r2SCAN+rVV10 predicts that tetragonal Ta5Si3(110) grown on cubic InAs(110) (remark: this method failed a lab check: work of separation) has a work of separation of 2.37 J/m². r2SCAN+rVV10 gives L12 VIr3(100) grown on cubic Cu3VS4(100), lattice match 2 (remark: this method failed a lab check: work of separation) a work of separation of 2.25 J/m².